Computed values

r2SCAN meta-GGA predicts that In5Ga2 (P-1, no. 2) has a ħω_p of 7.08 eV, a root mean square (RMS) electron velocity on the Fermi surface of 11.1 ×10⁵ m/s, an electrical resistivity times electron MFP of 11.6 ×10⁻¹⁶ Ω m², a lowest Drude plasma frequency of 6.40 eV, a maximum plasma energy ħω_p of 7.59 eV and a best-axis ρλ of 10.3 ×10⁻¹⁶ Ω m². r2SCAN meta-GGA gives FeCo (P-3m1, no. 164) a ħω_p of 6.53 eV, a root mean square (RMS) electron velocity on the Fermi surface of 6.55 ×10⁵ m/s, an electrical resistivity times electron MFP of 10.2 ×10⁻¹⁶ Ω m², a lowest Drude plasma frequency of 6.43 eV, a maximum plasma energy ħω_p of 6.58 eV and a best-axis ρλ of 9.70 ×10⁻¹⁶ Ω m². r²SCAN+rVV10 gives Ag2AuTe2 (C2/m, no. 12) a ħω_p of 4.55 eV, a root mean square (RMS) electron velocity on the Fermi surface of 8.00 ×10⁵ m/s, an electrical resistivity times electron MFP of 20.6 ×10⁻¹⁶ Ω m², a lowest Drude plasma frequency of 1.35 eV, a maximum plasma energy ħω_p of 5.68 eV and a best-axis ρλ of 14.3 ×10⁻¹⁶ Ω m². r2SCAN meta-GGA gives CaTl3 (Pm-3m, no. 221) a ħω_p of 7.38 eV, a root mean square (RMS) electron velocity on the Fermi surface of 10.9 ×10⁵ m/s and an electrical resistivity times electron MFP of 10.4 ×10⁻¹⁶ Ω m². r2SCAN meta-GGA predicts that ordered Sr0.25Ca0.75Si (Pmm2, no. 25) has a ħω_p of 2.46 eV, a root mean square (RMS) electron velocity on the Fermi surface of 4.03 ×10⁵ m/s, an electrical resistivity times electron MFP of 35.7 ×10⁻¹⁶ Ω m², a lowest Drude plasma frequency of 1.63 eV, a maximum plasma energy ħω_p of 3.07 eV and a best-axis ρλ of 23.9 ×10⁻¹⁶ Ω m². r2SCAN meta-GGA gives Tb2Al (Pnma, no. 62) a ħω_p of 2.36 eV, a root mean square (RMS) electron velocity on the Fermi surface of 2.74 ×10⁵ m/s, an electrical resistivity times electron MFP of 25.1 ×10⁻¹⁶ Ω m², a lowest Drude plasma frequency of 2.05 eV, a maximum plasma energy ħω_p of 2.73 eV and a best-axis ρλ of 20.0 ×10⁻¹⁶ Ω m². r2SCAN meta-GGA predicts that Y2Ni6Ge3 (P-62m, no. 189) has a ħω_p of 3.05 eV, a root mean square (RMS) electron velocity on the Fermi surface of 3.05 ×10⁵ m/s, an electrical resistivity times electron MFP of 18.4 ×10⁻¹⁶ Ω m², a lowest Drude plasma frequency of 2.95 eV, a maximum plasma energy ħω_p of 3.10 eV and a best-axis ρλ of 16.4 ×10⁻¹⁶ Ω m². r2SCAN meta-GGA gives Y2Zn7Al (P-4m2, no. 115) a ħω_p of 5.76 eV, a root mean square (RMS) electron velocity on the Fermi surface of 7.27 ×10⁵ m/s, an electrical resistivity times electron MFP of 11.4 ×10⁻¹⁶ Ω m², a lowest Drude plasma frequency of 5.15 eV, a maximum plasma energy ħω_p of 6.04 eV and a best-axis ρλ of 10.3 ×10⁻¹⁶ Ω m². r2SCAN meta-GGA gives Sc2Pt2Si3 (Cmcm, no. 63) a ħω_p of 2.48 eV, a root mean square (RMS) electron velocity on the Fermi surface of 3.17 ×10⁵ m/s, an electrical resistivity times electron MFP of 29.0 ×10⁻¹⁶ Ω m², a lowest Drude plasma frequency of 1.82 eV, a maximum plasma energy ħω_p of 3.06 eV and a best-axis ρλ of 20.3 ×10⁻¹⁶ Ω m². r2SCAN meta-GGA predicts that HfNbMn (Imma) has a ħω_p of 2.10 eV, a root mean square (RMS) electron velocity on the Fermi surface of 2.35 ×10⁵ m/s, an electrical resistivity times electron MFP of 29.2 ×10⁻¹⁶ Ω m², a lowest Drude plasma frequency of 1.82 eV, a maximum plasma energy ħω_p of 2.23 eV and a best-axis ρλ of 25.8 ×10⁻¹⁶ Ω m². r²SCAN+rVV10 gives BaGaAs (C2/m, no. 12) a ħω_p of 1.54 eV, a root mean square (RMS) electron velocity on the Fermi surface of 4.10 ×10⁵ m/s, an electrical resistivity times electron MFP of 88.3 ×10⁻¹⁶ Ω m², a lowest Drude plasma frequency of 1.26 eV, a maximum plasma energy ħω_p of 1.71 eV and a best-axis ρλ of 69.9 ×10⁻¹⁶ Ω m². r2SCAN meta-GGA gives BaCu2 (I41/amd, no. 141) a ħω_p of 3.34 eV, a root mean square (RMS) electron velocity on the Fermi surface of 4.70 ×10⁵ m/s, an electrical resistivity times electron MFP of 22.7 ×10⁻¹⁶ Ω m², a lowest Drude plasma frequency of 3.18 eV, a maximum plasma energy ħω_p of 3.63 eV and a best-axis ρλ of 18.1 ×10⁻¹⁶ Ω m².